DFT results

compound & space group & system & functional & remark & result \\
\hline
HfZr2Pd4As4 & P1, triclinic & neutral arsenic on the zirconium site (15-fold site), 33-atom host supercell, chemical potentials taken from the elemental phases & DFT (PBEsol) & - & formation energy E_f 3.31 eV \\
InGa6As7 & I-4m2, tetragonal & neutral indium on the gallium site (site 3 of 3), 28-atom host supercell, chemical potentials taken from the elemental phases & PBEsol+D3 & doubtful: it includes the strain energy of another functional's geometry & formation energy E_f 0.34 eV \\
Ba2Na2SeSF2 & Imma, orthorhombic & - & hybrid DFT (HSE06) & - & volume per atom 23.5 Å³/atom \\
MoRuNi & - & slab cut parallel to the (010) plane, thickness t ≈ 8 Å (ordered-cell indices) & HISS & - & theoretical E_gap 0.00 eV \\
WCr2 & I4/mmm & (001) surface, 13.2 Å film & SCAN+rVV10 & doubtful & workfunction 3.91 eV \\
Ag3Te & P63/mmc, hexagonal & (10-11)-oriented surface, 10.6 Å thin film & DFT (r2SCAN) & - & surface energy 0.20 J m-2 \\
Mg3Ag2Al7 & R-3m, rhombohedral & - & DFT-LDA & - & N(E) within ~0.4 eV of EF 0.337 states/eV per atom \\
Ti2Ni & I4/mmm, tetragonal & (100)-oriented surface, 13.4 Å thin film & hybrid DFT (HSE06) & - & workfunction 3.52 eV \\
GaAl3Sb4 & I-42m & neutral Al vacancy (site 2 of 2), 32-atom cell, from the pure elements & DFT (r2SCAN) & doubtful & formation energy E_f 2.67 eV \\
TaSe2H & R3m, rhombohedral & two-dimensional structure, layer count 3 & mBEEF & doubtful & E_vac − E_CBM 3.94 eV \\
Ga3Al4P7 & Imm2 & In substituting for Al (site 1 of 2), 1 in 8 & MACE-MPA-0+D3(BJ) (machine-learned potential) & - & substitution energy E_sub 0.95 eV \\
Ti4MnRh3 & P4/mmm, tetragonal & (110)-oriented surface, 4.2 Å thin film & r2SCAN+rVV10 & - & N(E) within ~0.2 eV of EF 0.783 states/eV per atom \\
pyrochlore iridate Y2Ir2O7 & - & chlorine atom occupying an oxygen lattice site (next to 2 Ir), 1 out of 28 & hybrid DFT (HSE06) & doubtful: it includes the strain energy of another functional's geometry & substitution energy E_sub 2.03 eV \\
HfSTe & P21/m, monoclinic & neutral missing hafnium atom, 24-atom host supercell, chemical potentials taken from the elemental phases & r2SCAN+D3(BJ)+SOC & doubtful: it includes the strain energy of another functional's geometry & formation energy E_f 5.23 eV \\
NbWPd2Si2 & P21/m, monoclinic & (010)-oriented surface, 5.5 Å thin film & TM & - & N(E) within ~0.2 eV of EF 0.761 states/eV per atom \\
SrNiSe2 & Cmcm & - & SevenNet-0 (machine-learned potential) & doubtful: it relaxed to a cell whose proportions differ from the given one's by over 8% & volume per atom 25.3 Å³/atom \\
NbMo5PtAg & Pmm2, orthorhombic & neutral molybdenum on the silver site, supercell of 32 atoms & SOGGA11 & - & N(E) within ~0.4 eV of EF 0.944 states/eV per atom \\
Bi2S2Se & R-3m & sheet, 2 layers & r2SCAN+D4 & - & ionization potential 6.42 eV \\
B2NP & Pmc21, orthorhombic & - & DFT (r2SCAN) & - & volume per atom 8.7 Å³/atom \\
Hf2ZrS5Te & P1, triclinic & - & CAM-B3LYP & - & theoretical E_gap 4.02 eV \\
Cr4Ni & Fmmm & (010) surface, 7.7 Å film & hybrid DFT (HSE06) & - & N(E) within ~0.2 eV of EF 0.674 states/eV per atom \\
ScZrGa4 & Imm2, orthorhombic & - & PET-OMAD-S (machine-learned potential) & - & Hill shear modulus 55.80 GPa; polycrystalline Young's modulus (Hill) 139.7 GPa; Voigt-Reuss-Hill Poisson ratio ν_VRH 0.252; longitudinal acoustic velocity (polycrystalline average) 5.011 km s⁻¹; transverse elastic wave velocity in the polycrystal 2.887 km s⁻¹; ΘD (elastic) 370.0 K \\
Hf2Ge & I4/mcm, tetragonal & rhenium atom occupying a hafnium lattice site, 1 out of 16 & DFT (r2SCAN) & - & substitution energy E_sub 1.52 eV \\
Ba3YNb2O9 & P-3m1, trigonal & neutral yttrium interstitial, supercell of 30 atoms & optB88-vdW & - & N(E) within ~0.4 eV of EF 0.291 states/eV per atom \\
Ta2V3Sn & P63/mmc, hexagonal & - & DFT (PBEsol) & - & N(E) within ~0.4 eV of EF 1.096 states/eV per atom; Hill shear modulus 55.61 GPa; polycrystalline Young's modulus (Hill) 152.2 GPa; C11 254.5 GPa; C12 160.6 GPa; C13 145.6 GPa \\
B2 DyCd & - & - & hybrid DFT (HSE06) & - & magnetic moment 2.51 Bohr magnetons per atom \\
BaAg4As2 & P42/mnm, tetragonal & (001)-oriented surface, 4.3 Å thin film & DFT (r2SCAN) & - & E_vac − E_CBM 1.66 eV \\
VMnAl2 & F-43m & (110) surface, 8.3 Å film & DFT (r2SCAN) & doubtful & surface energy 1.31 J m-2 \\
InGa2PAs2 & P3m1, trigonal & neutral missing indium atom (site 1 of 2), supercell of 36 atoms & DFT-LDA & doubtful & net spin magnetisation per cell 0.000 Bohr magnetons; largest atomic spin magnetic moment 0.000 Bohr magnetons \\
Co5Ag3 & Imm2, orthorhombic & (100)-oriented surface, 6.6 Å thin film & DFT (PBEsol) & - & surface energy 1.70 J m-2 \\
LaSbO4 & I41/a & (001) surface, 11.6 Å film & optB88-vdW & doubtful: it includes the strain energy of another functional's geometry & surface energy 1.05 J m-2 \\
PtSiSb & Pbca & neutral Sb-on-Pt antisite, 24-atom cell, from the pure elements & hybrid DFT (HSE06) & doubtful: it includes the strain energy of another functional's geometry & formation energy E_f 4.51 eV \\